{"formula": "Bi4MoWO12", "sg": "C2", "xc": "r²SCAN", "remark": "doubtful", "effective mass of electrons [m0]": 1.53}
{"formula": "AlWNbTi", "sg": "P4mm, no. 99", "case": "(110) face, d_slab = 11.5 Å", "xc": "r²SCAN", "average nearest-neighbor distance [angstrom]": 2.709, "film thickness t from the outermost nuclear positions [angstrom]": 9.483, "shortest interatomic distance [angstrom]": 2.633}
{"formula": "PdAg4Sn", "sg": "C2/m", "case": "(110) surface, 7.6 Å film", "xc": "r2SCAN+SOC", "DOS within ~0.2 eV of EF [states/eV per atom]": 0.334}
{"formula": "Zn3La4Si5", "sg": "P-6m2, no. 187", "case": "Hg on the Zn site (site 2 of 2), on 1 of 9 sublattice sites", "xc": "HISS", "DOS within ~0.4 eV of EF [states/eV per atom]": 0.360}
{"formula": "Ga4P3As", "sg": "I-42m, no. 121", "case": "Ge on the As site, on 1 of 4 sublattice sites", "experimental value": "GaP0.75As0.25 (alloy, F-43m): band gap 2.12 eV (300 K, indirect, single-crystal epitaxial film, optical measurement)", "xc": "HSE06", "computed largest eigenvalue gap in the neighborhood of the Fermi level [eV]": 1.740, "computed occupied-unoccupied gap [eV]": 0.000}
{"formula": "GaAl3Sb4O16", "sg": "C2, no. 5", "xc": "PBEsol", "volume [A^3/atom]": 10}
{"formula": "Fe3Mn", "sg": "P4/mmm, no. 123", "xc": "MS-B86bl", "remark": "doubtful: it includes the strain energy of another functional's geometry", "formation energy from the elements [eV atom⁻¹]": 0.1}
{"formula": "CrMo2VN4", "sg": "P3m1, no. 156", "case": "Ti on the vanadium site, on 1 of 4 sublattice sites", "xc": "PET-OMat-S (machine-learned potential)", "substitution energy [eV]": -0.7}
{"formula": "Pb4SeTe3", "sg": "P-1, no. 2", "case": "In on the Pb site (next to 1 Se and 5 Te), on 1 of 16 sublattice sites", "xc": "r²SCAN", "substitution energy [eV]": 0.6}
{"formula": "CoPTe", "sg": "P2_1/c, no. 14", "case": "(010) face, d_slab = 8.7 Å", "xc": "r2SCAN+rVV10", "surface energy γ [J m⁻²]": 1.3}
{"formula": "Sr3VN3", "sg": "Cmcm", "case": "neutral Sr vacancy (site 2 of 2), 28-atom cell", "xc": "HSE06", "remark": "doubtful", "computed largest eigenvalue gap in the neighborhood of the Fermi level [eV]": 0.631}
{"formula": "NbP2 (niobium diphosphide)", "sg": "C2/m, no. 12", "case": "(110) face, d_slab = 6.0 Å", "xc": "LDA", "computed E_gap [eV]": 0.0}